Al2ZnGeP4 in P-42m / r2SCANh / formation energy -0.51 eV/atom
full-Heusler SnTiFe2, double counting: fixed, kelvin: 600 / PBEsol+DMFT at 600 K with a fixed double counting / spectral weight on magnetic ions normalised to the total at the poorer edge of the DMFT energy gap, assigned 0 if there is no gap or a broad band sets it 0.0 %